Calculated properties

We ran PBEsol on Ca2AgSbS4 (space group P2/m, No. 10) and found that its volume is 21.6 Å³/atom.
When the (010) surface plane of SrLa7 (space group Immm, No. 71) (t_film = 11.4 Å) is calculated with r2SCAN, the density of states within about 0.2 eV of the Fermi level is 1.403 states/eV per atom.
When rock-salt hafnium nitride is calculated with PBEsol, the density of states within about 0.4 eV of the Fermi level is 0.298 states/eV per atom.
When BiIn2SbTe6 (space group Cm, No. 8) is calculated with r²SCAN+rVV10+SOC, the calculated gap between filled and empty levels is 0.000 eV.
When S incorporated on the O sublattice (S_O) (next to 2 Ti) in Sr3NbTi2O9 (space group P-3m1, No. 164) (on 1 of 27 sublattice sites) is calculated with r2SCAN, the lattice constant a is 5.629 Å, the lattice constant c is 6.906 Å, the mean distance from the doped site to its 2 nearest neighbours is 2.301 Å and the change in volume per atom is 2.786 %.
When a neutral In monovacancy (V_In) (site 2 of 3) in ScCu4In3O8 (space group P2/m, No. 10) (pure-element reservoirs, 32-atom supercell) is calculated with r²SCAN+D3(BJ)-ATM (remark: doubtful: it includes the strain energy of another functional's geometry), the defect formation energy is 6.60 eV.
We ran r2SCAN on Cr2AlC (space group R-3m) and found that its density of states within about 0.2 eV of the Fermi level is 0.496 states/eV per atom, its mean Fermi velocity is 2.884 10⁵ m/s, its spin polarisation near the Fermi level is -45.36 % and its largest spin moment on one atom is 0.855 μB.
When a free-standing 2D crystal of V2S (space group P4/nmm, No. 129) (2L) is calculated with HSE06+D3(BJ), the work function is 4.30 eV.
We ran r2SCAN on Hf2Ge (space group I4/mcm, No. 140) and found that its volume is 19.1 Å³/atom.
When Cr substituting for Ti in corundum-type Ti2O3 (space group R-3c) (25% Cr) is calculated with PBEsol, the density of states within about 0.4 eV of the Fermi level is 0.541 states/eV per atom, the spin polarisation near the Fermi level is 14.28 %, the net spin moment of the cell is 2.308 μB and the largest spin moment on one atom is 2.116 μB.
We ran PET-OMAD-S (machine-learned potential) on the (010) surface of TiSn2 (space group Fddd) (4.8 Å film) and found that its surface energy is 1.05 J/m2.
When N incorporated on the O sublattice (N_O) (site 3 of 3) in LaLuSc2O6 (space group Imm2, No. 44) (on 1 of 18 sublattice sites) is calculated with mTASK, the net spin moment of the cell is 1 μB and the largest spin moment on one atom is 0.620 μB.
When Tl incorporated on the In sublattice (Tl_In) (site 1 of 4) in ordered In0.5Ga0.5Se0.875Te0.125 (space group P1, No. 1) (on 1 of 8 sublattice sites) is calculated with r²SCAN+D3(BJ), the substitution energy is 0.80 eV.
When a neutral Si-on-Ge antisite (site 3 of 3) in Ge3Si11 (space group Cm) (28-atom cell) is calculated with PBEsol, the calculated widest gap near the Fermi level is 0.459 eV and the calculated gap between filled and empty levels is 0.459 eV.
We ran r2SCAN on W incorporated on the Mo sublattice (W_Mo) in MoNi5 (space group P-62m, No. 189) (on 1 of 6 sublattice sites) and found that its density of states within about 0.4 eV of the Fermi level is 1.079 states/eV per atom.
We ran BEEF-vdW on a neutral As monovacancy (V_As) in CaMn2NAs (space group Cmcm, No. 63) (30-atom host supercell) and found that its calculated gap between filled and empty levels is 0.036 eV.